With the study of adsorption in HSE06 (starting from r2SCAN+rVV10's structures), we obtain for the ordered CsSe₀.₅S₀.₅ (10-2) surface (space group P2₁/c, #14) a CO adsorption energy (HSE06) of -0.08 eV.
With the study of adsorption in HSE06 (starting from r2SCAN's structures), we obtain for the NaGdO₂ (100) surface (space group I4₁/amd, #141) a CO adsorption energy (HSE06) of -0.61 eV.
With the study of adsorption in HSE06 (starting from r2SCAN+rVV10's structures), we obtain for the (100) surface of Li2Zr6BCl15 (space group I4/mmm) (slab: large) a CO adsorption energy (HSE06) of -0.61 eV.
With the study of adsorption in HSE06 (starting from r2SCAN's structures), we obtain for the CdGaSbTe (11-20) surface (space group R3m, #160) a CO adsorption energy (HSE06) of -0.19 eV.
With the study of adsorption in HSE06 (starting from r2SCAN's structures), we obtain for the Na₂AgF₄ (10-2) surface (space group P2₁/c, #14) a CO adsorption energy (HSE06) of -0.07 eV.
Calculations on the Ba₂InO₃F (001) surface (space group P4/nmm, #129) with the study of adsorption in HSE06 (starting from r2SCAN's structures) yield a CO adsorption energy (HSE06) of -0.07 eV.
With the study of adsorption in HSE06 (starting from r2SCAN's structures), we obtain for the InZr₂Te₄ (001) surface (space group P2/m, #10) a CO adsorption energy (HSE06) of -0.006 eV.
Calculations on the (001) surface of Ag4TeSe5 (space group P-1) (slab: large) with the study of adsorption in HSE06 (starting from r2SCAN+rVV10's structures) yield a CO adsorption energy (HSE06) of 0.01 eV.
Calculations on the ZrGeTe₃ (001) surface (space group C2/m, #12) (slab: large) with the study of adsorption in HSE06 (starting from r2SCAN+rVV10's structures) yield a CO adsorption energy (HSE06) of 0.01 eV.
With the study of adsorption in HSE06 (starting from r2SCAN's structures), we obtain for the CuGeSiP₃ (010) surface (space group Cm, #8) a CO adsorption energy (HSE06) of -0.46 eV.
With the study of adsorption in HSE06 (starting from r2SCAN's structures), we obtain for the In₂Ga₃P₃S₃ (010) surface (space group Cm, #8) (slab: large) a CO adsorption energy (HSE06) of -0.19 eV.
With the study of adsorption in HSE06 (starting from r2SCAN's structures), we obtain for the BeGeP₂ (110) surface (space group I-42d, #122) a CO adsorption energy (HSE06) of -0.63 eV.
With the study of adsorption in HSE06 (starting from r2SCAN+rVV10's structures), we obtain for the monoclinic InVO₄ (110) surface (space group C2/m, #12) a CO adsorption energy (HSE06) of -0.25 eV.
With the study of adsorption in HSE06 (starting from r2SCAN's structures), we obtain for the HfPt₂Ag (001) surface (space group Pmmn, #59) a CO adsorption energy (HSE06) of -0.904 eV.
With the study of adsorption in HSE06 (starting from r2SCAN+rVV10's structures), we obtain for the Cs₃GeTe₃ (010) surface (space group C2/c, #15) a CO adsorption energy (HSE06) of -0.14 eV.
Calculations on the chalcopyrite AgAlTe₂ (110) surface with the study of adsorption in HSE06 (starting from r2SCAN+rVV10's structures) yield a CO adsorption energy (HSE06) of -0.40 eV.
With the study of adsorption in HSE06 (starting from r2SCAN's structures), we obtain for the VW (111) surface (space group Cmmm, #65) a CO adsorption energy (HSE06) of -2.56 eV.
With the study of adsorption in HSE06 (starting from r2SCAN's structures), we obtain for the (221) surface of Pt5Ga3 (space group Cmmm) a CO adsorption energy (HSE06) of -1.528 eV.
Calculations on the SrYCuTe₃ (130) surface (space group Cmcm, #63) (slab: large) with the study of adsorption in HSE06 (starting from r2SCAN's structures) yield a CO adsorption energy (HSE06) of -0.48 eV.
Calculations on the (010) surface of BaTbAgTe3 (space group Cmcm) (slab: large) with the study of adsorption in HSE06 (starting from r2SCAN's structures) yield a CO adsorption energy (HSE06) of -0.24 eV.
With the study of adsorption in HSE06 (starting from r2SCAN's structures), we obtain for the (001) surface of Sr2TiPt7As3 (space group I-4m2) a CO adsorption energy (HSE06) of -1.668 eV.
Calculations on the (100) surface of rock-salt MgS (space group Fm-3m) with the study of adsorption in HSE06 (starting from r2SCAN's structures) yield a CO adsorption energy (HSE06) of -0.29 eV.
With the study of adsorption in HSE06 (starting from r2SCAN's structures), we obtain for the (100) surface of BeCdSn2P4 (space group I-4) a CO adsorption energy (HSE06) of -0.34 eV.
With the study of adsorption in HSE06 (starting from r2SCAN's structures), we obtain for the (011) surface of Pd4GeAs3 (space group Pm) (remark: on one of two sides that nearly tie) a CO adsorption energy (HSE06) of -0.36 eV and a ΔE_ads(H) − ΔE_ads(CO) (HSE06) of 0.29 eV.
With the study of adsorption in HSE06 (starting from r2SCAN's structures), we obtain for the (001) surface of chalcopyrite CdSnP2 (space group I-42d) a CO adsorption energy (HSE06) of -0.16 eV.
With the study of adsorption in HSE06 (starting from r2SCAN's structures), we obtain for the (10-14) surface of Y2CSe (space group R-3m) a CO adsorption energy (HSE06) of -2.21 eV.
With the study of adsorption in HSE06 (starting from r2SCAN's structures), we obtain for the (0001) surface of Hf6PtAl2 (space group P-62m) (remark: on one of two sides that nearly tie) a CO adsorption energy (HSE06) of -2.976 eV.
Calculations on the ZrS₃ (001) surface (space group P2₁/m, #11) with the study of adsorption in HSE06 (starting from r2SCAN+rVV10's structures) yield a CO adsorption energy (HSE06) of 0.00 eV.
With the study of adsorption in HSE06 (starting from r2SCAN+rVV10's structures), we obtain for the AgCd₂AlTe₄ (001) surface (space group I-42m, #121) (slab: large) a CO adsorption energy (HSE06) of -0.03 eV.
With the study of adsorption in HSE06 (starting from r2SCAN+rVV10's structures), we obtain for the (100) surface of Li2MgCdP2 (space group P-4m2) a CO adsorption energy (HSE06) of -0.31 eV.
With the study of adsorption in HSE06 (starting from r2SCAN+rVV10's structures), we obtain for the Ag₂MgGeS₄ (110) surface (space group I-4, #82) a CO adsorption energy (HSE06) of -0.56 eV.
With the study of adsorption in HSE06 (starting from r2SCAN's structures), we obtain for the (001) surface of Hf4CN2 (space group C2/c) a CO adsorption energy (HSE06) of -3.59 eV.